Calculated properties

[r2SCAN+rVV10] ZrNI/In2Se3-oct vdW heterojunction (remark: unreliable, as it has next to no gap): E_bind = 14.23 meV/Å², d_int = 3.638 Å
[r2SCAN+rVV10] hexagonal BeO(10-10)/tetragonal GeO2(101): ideal work of separation (W_sep) = 1.92 J m⁻², shortest nearest-neighbor distance across the interface = 1.59 Å, interface dipole = -0.51 eV
[r2SCAN meta-GGA] a-SiO2/largely crystalline HfO2 with a dipole layer of mixed oxide, 75% Ce plus 25% Ac (remark: a learned potential made the glass): ΔVt = -0.595 V, added thickness = 3.074 Å, (E − E_crystalline oxide) per cation = 0.249 eV
[r2SCAN+rVV10 with HSE06 band edges] orthorhombic TiSi(110)/hexagonal K3Sb(10-11) Schottky contact (remark: this method failed a lab check: a barrier's change between two metals on one substrate): electron injection barrier = -0.15 eV, hole injection barrier = 1.02 eV
[r2SCAN meta-GGA] WP2 on an AlGaN2(0001) substrate: specific interfacial energy = 2.06 J m⁻²
[r2SCAN+rVV10] Cu3Au-type NbIr3(100)/tetragonal WO3(001) (remark: this method failed a lab check: work of separation): ideal work of separation (W_sep) = 1.97 J m⁻²
[r2SCAN+rVV10] CaF2(110)–Ir(001) interface (remark: this method failed a lab check: a work of adhesion's change between two substrates): separation work = 0.70 J m⁻², interfacial work of adhesion (bounded above by 2γ of the metal) = 0.70 J m⁻², θc = 143 deg
[r2SCAN+rVV10] rock salt-structured TaN(001)–Re(0001) interface: θc = 81 deg, metal–substrate distance = 2.25 Å